{"compound": "a free-standing (-111) film of 6 cation layers cut from monoclinic (P21/c) Hf0.5Zr0.5O2", "system": "Hf and Zr in alternate planes, bare, doped with 1 Zn for Hf and 1 O vacancy per 44 Å² cell, dopants in the outermost cation layer", "method": "r2SCAN on r2SCAN+rVV10 geometries", "remark": "the same calculation in r2SCAN+rVV10 missed its lab check", "zinc segregation energy relative to the mid-slab position, negative values favorable [eV per Zn]": -1.782}